Calculated properties

Within DFT (r2SCAN), hexagonal HfN (space group P6₃/mmc, hexagonal) is found to have a density of 13.55 g/cm³, a cohesive energy of 7.34 eV/atom and a states at Fermi level of 0.167 per eV per atom. Measurements on HfN (Fm-3m) find a density of 13840 kg/m³, or 13.84 g/cm³. Measurements on HfN (NaCl type, Fm-3m) find a cohesive energy of 7.99 eV per atom. monoclinic BSe₂ (space group P2₁/c, monoclinic) was studied in r2SCAN+rVV10, where its density equals 3.90 g/cm³, its energy above competing phases equals -11 meV/atom and its cohesive energy equals 4.07 eV/atom. rhombohedral Ga₃Se (space group R-3m, rhombohedral) was studied in r2SCAN+rVV10, where its density equals 6.11 g/cm³, its energy above competing phases equals 203 meV/atom, its cohesive energy equals 3.08 eV/atom and its states at Fermi level equals 0.32 per eV per atom. Within DFT (r2SCAN), orthorhombic SrLiAsO₄ (space group Pna2₁, orthorhombic) is found to have a density of 3.94 g/cm³ and a cohesive energy of 4.81 eV/atom. Within DFT (r2SCAN), triclinic Ga₇Fe₉O₂₄ (space group P1, triclinic) is found to have a density of 5.47 g/cm³, an energy above competing phases of 29 meV/atom and a cohesive energy of 5.08 eV/atom. Within DFT (r2SCAN), NaSrP (space group F-43m) is found to have a density of 2.70 g/cm³, an energy above competing phases of 17 meV/atom and a cohesive energy of 3.06 eV/atom. cubic AcB₆ (space group Pm-3m, cubic) was studied in DFT (r2SCAN), where its density equals 6.53 g/cm³, its energy above competing phases equals -264 meV/atom, its cohesive energy equals 6.42 eV/atom and its states at Fermi level equals 0.10 per eV per atom. hexagonal AuTbGe (space group P6₃mc, hexagonal) was studied in DFT (r2SCAN), where its density equals 11.32 g/cm³, its energy above competing phases equals -101 meV/atom and its states at Fermi level equals 0.13 per eV per atom. Within DFT (r2SCAN), hexagonal MnNiGe (space group P63/mmc) is found to have a density of 7.88 g/cm³, an energy above competing phases of 41 meV/atom, a cohesive energy of 4.21 eV/atom and a states at Fermi level of 0.31 per eV per atom. rhombohedral CoMn₃Si₄ (space group R3, rhombohedral) was studied in DFT (r2SCAN), where its density equals 6.07 g/cm³, its energy above competing phases equals 44 meV/atom, its cohesive energy equals 4.47 eV/atom and its states at Fermi level equals 0.37 per eV per atom. Within DFT (r2SCAN), FeCo (space group Fd-3m) is found to have a density of 8.40 g/cm³, an energy above competing phases of 120 meV/atom, a cohesive energy of 4.79 eV/atom and a states at Fermi level of 0.64 per eV per atom. Experiment gives FeCo (phase not stated) a density of 8.3 g/cm³ (Permendur, nominal 50% Co). Within DFT (r2SCAN), tetragonal Ni₄MoAs₂ (space group P4₂/mnm, tetragonal) is found to have a density of 9.16 g/cm³, an energy above competing phases of 103 meV/atom, a cohesive energy of 4.41 eV/atom and a states at Fermi level of 0.58 per eV per atom. Within DFT (r2SCAN), hexagonal InIrEr (space group P-62m, hexagonal) is found to have a density of 12.65 g/cm³, an energy above competing phases of 7 meV/atom and a states at Fermi level of 0.58 per eV per atom. Within DFT (r2SCAN), orthorhombic ScB₃O₆ (space group Ibam, orthorhombic) is found to have a density of 3.23 g/cm³, an energy above competing phases of 67 meV/atom and a cohesive energy of 6.82 eV/atom. orthorhombic KAl₂(PO₄)₂F·4H₂O (space group Pba2, orthorhombic) was studied in r2SCAN+rVV10, where its density equals 2.53 g/cm³, its energy above competing phases equals -7 meV/atom and its cohesive energy equals 4.77 eV/atom. In experiments on KAl2(PO4)2F·4H2O (Pba2), the density is 2.44 g/cm³ (orthorhombic). hexagonal Nb₂Ti₃Ge₃ (space group P6₃/mcm, hexagonal) was studied in DFT (r2SCAN), where its density equals 6.78 g/cm³, its energy above competing phases equals 47 meV/atom, its cohesive energy equals 5.46 eV/atom and its states at Fermi level equals 0.65 per eV per atom. tetragonal Zn₂CdMgTe₄ (space group I-42m, tetragonal) was studied in r2SCAN+rVV10, where its density equals 5.22 g/cm³, its energy above competing phases equals 17 meV/atom and its cohesive energy equals 2.70 eV/atom. monoclinic LaCCl (space group C2/m, monoclinic) was studied in r2SCAN+rVV10, where its density equals 4.48 g/cm³, its energy above competing phases equals 32 meV/atom, its cohesive energy equals 5.95 eV/atom and its states at Fermi level equals 0.35 per eV per atom. Within DFT (r2SCAN), monoclinic Tb₅AsS₅ (space group C2/m, monoclinic) is found to have a density of 6.50 g/cm³, an energy above competing phases of 3 meV/atom and a states at Fermi level of 0.25 per eV per atom. hexagonal Ga₄Co₂Er₃ (space group P-6, hexagonal) was studied in DFT (r2SCAN), where its density equals 9.28 g/cm³, its energy above competing phases equals 54 meV/atom and its states at Fermi level equals 0.45 per eV per atom. tetragonal CuPdTi₄ (space group P4/mmm, tetragonal) was studied in DFT (r2SCAN), where its density equals 6.41 g/cm³, its energy above competing phases equals 9 meV/atom, its cohesive energy equals 4.73 eV/atom and its states at Fermi level equals 0.43 per eV per atom. V3GeC (space group Cmcm) was studied in DFT (r2SCAN), where its density equals 6.63 g/cm³, its energy above competing phases equals -3 meV/atom, its cohesive energy equals 5.64 eV/atom and its states at Fermi level equals 0.55 per eV per atom. rhombohedral perovskite NiPrO₃ was studied in DFT (r2SCAN), where its density equals 7.42 g/cm³, its energy above competing phases equals -107 meV/atom and its states at Fermi level equals 0.11 per eV per atom. Within DFT (r2SCAN), tetragonal Al₂Nb₃ (space group I4/mmm, tetragonal) is found to have a density of 6.45 g/cm³, an energy above competing phases of 146 meV/atom, a cohesive energy of 5.52 eV/atom and a states at Fermi level of 0.82 per eV per atom.